Simulation summary

At the Boltzmann equation in r²SCAN+U level, nickel orthovanadate (Cmce, No. 64) (remark: without scattering by spins) shows a ratio of maximum to minimum directional lattice thermal conductivity at 300 K from the Boltzmann transport equation with r2SCAN+U of 1.32, a lattice thermal conductivity along the least conductive direction at 300 K (BTE, r2SCAN+U) of 10.59 W/m-K and a κ_l,avg at T = 300 K from r²SCAN+U of 12.49 W/m-K.

At the r2SCAN meta-GGA level, Si2BP (P2221) shows a computed Kane energy parameter of the lowest vertical band-to-band transition of 0.02 eV.

According to Meep, on r²SCAN, Sc6Ir7Ga16 (Fm-3m) has a wire-grid extinction ratio (ER) at λ = 365 nm of 21.4 dB and a WGP transmittance at 365 nm of 66 %.

At the r2SCAN meta-GGA level, AlLaGe2 (P-3m1, No. 164) shows a calculated density of 5.60 g/cm3, a formation energy with respect to competing phases of 5 meV/atom, a cohesive energy per atom of 4.45 eV atom⁻¹ and a DOS at the Fermi level of 0.38 per eV per atom.

According to the Bethe-Salpeter equation for an X-ray absorption spectrum (on r²SCAN's bands), Er2Si2O7 (P21/c) (remark: at one of O's 4 sites) has a Bethe–Salpeter O 1s photoabsorption cross section at the lowest-energy peak of 1.48 Mb.

At the r²SCAN+rVV10 with the gap of HSE06, with independent particles level, K2In2Te3 (C2/m) shows a maximum principal long-wavelength index of refraction of 2.56 and a Wemple–DiDomenico oscillator energy of 4.4 eV.

According to r²SCAN+rVV10, from the Fermi surface, Mo6CaTe8 (R-3, No. 148) has a mean plasma frequency of 1.12 eV.

According to r2SCAN meta-GGA, Mn2Ho2C3 (C2/m, No. 12) has a formation enthalpy of -0.38 eV atom⁻¹.

At the r2SCAN meta-GGA level, the (21-1) facet of MoVTi3 (P21/m, No. 11) shows a vacuum work function of 4.37 eV.

According to r2SCAN meta-GGA, Y3SiN2 (Pmma, No. 51) (no spin) has an average volume per atom of 17.6 Å3/atom.

At the r²SCAN+rVV10 level, the (100) facet of InMg2AgSe4 (Pmn21, No. 31) shows a specific surface energy of 0.53 J m-2.

According to r2SCAN meta-GGA, the (102) facet of AlGaMgTe4 (I-4, No. 82) has a specific surface energy of 0.43 J m-2.

At the isotropic Eliashberg theory in r²SCAN level, Zr6ON (P-31c, No. 163) shows a superconducting transition temperature from isotropic Eliashberg theory of 0.0 K.

According to r2SCAN meta-GGA, ν-dysprosium orthoborate (remark: without LO-TO splitting) has a top zone-centre optical mode of 1367 1/cm.

According to r2SCAN meta-GGA, IrRu2ErB2 (Cmmm, No. 65) (remark: 4f moments left out) has a net magnetization of 0.00 μB/atom.

According to r²SCAN+U, MoLaO3 (Pnma, No. 62) (temperature: 300) (remark: without scattering by spins) has a phonon thermal conductivity κ_ph in the direction where it is highest, from the Boltzmann equation with r2SCAN+U at 300 K of 5.38 W/m-K, an average κ_L at 300 K without isotope scattering (r2SCAN+U, phonon BTE) of 5.30 W/m-K, a r2SCAN+U phonon thermal conductivity in the a direction at 300 K from Boltzmann transport theory of 5.32 W/m-K, a lattice contribution to the thermal conductivity along b at 300 K (Peierls–Boltzmann equation, r2SCAN with a Hubbard U correction) of 5.05 W/m-K and a κ_L along c at 300 K (r2SCAN+U, phonon BTE) of 5.38 W/m-K.

According to HSE06+D3, HgZnTeSe (R3m) has an average volume per atom of 27.7 Å3/atom.

According to derived from AMSET without the carriers' screening of phonons (r²SCAN's bands fitted to HSE06's, with spin-orbit coupling), and from the phonons' Boltzmann equation (r²SCAN), In2CuLiSe4 (I-4, No. 82) has a peak n-type ZT at 900 K with the lattice thermal conductivity scaled from 300 K of 0.298.

At the AMSET without the carriers' screening of phonons (r²SCAN's bands fitted to HSE06's, with spin-orbit coupling) level, BeMgTe2 (I-42d, No. 122) shows a Fröhlich scattering fraction for electrons in the impurity-free crystal at 600 K of 94 %, a best-to-worst-axis S²σ ratio at 600 K from AMSET, at the electron concentration that maximizes the best-axis S²σ of 1.5, a maximum n-type power factor along the best axis at 600 K (AMSET) of 12.7 μW/(cm K²), an electrical conductivity σ calculated with AMSET for 10¹⁹ cm⁻³ electron doping at 600 K of 56 S/cm and a μ_n from AMSET at 600 K and 10¹⁹ electrons/cm³ of 35 cm2/V·s.

At the r²SCAN+rVV10, averaged at 300 K level, In3ScS6 (R3, No. 146) shows a direction-averaged hole mass of 1.38 m_e.

According to r²SCAN, with independent particles, AlSc3C4 (Immm, No. 71) has a film extinction coefficient at 365 nm of 1.59 and a film n at 365 nm of 2.21.

According to a fit to the RPA's screening (on r²SCAN's bands), BiO2 (C2/c) has an inverse screening length of 1.34 Å⁻¹.

At the r2SCAN meta-GGA level, niobium tin carbide MAX phase shows an intermediate-to-maximum principal plasma frequency ratio of 1, a total solar absorptance of a smooth, flat surface of 40 %, a daylight transmittance at a film thickness of 200 nm of 0.00 %, a −Re(ε)/Im(ε) at a wavelength of 555 nm of 0.00, an optical reflectance for 555 nm light of 44 % and a polarization contrast in reflectance at 555 nm of 20 points.

According to r2SCAN meta-GGA, YLuO3 (P63/mmc, No. 194) has a bulk modulus B of 152 GPa.